clean monoclinic HfO2(-111) surface, etch step *HfF + HF(g) → *HfF-F + H (on 1 O) (HF splitting its H-F bond; once the site has reacted with 1 HF), 1.31 nm² cell / RPBE//r2SCAN+rVV10 (remark: not checked against measurements; a higher saddle may lie on the way; the saddle covers only a later part of the step) / activation barrier (from the start of the path): 0.16 eV / transition-state energy (relative to the separated reactants): -0.73 eV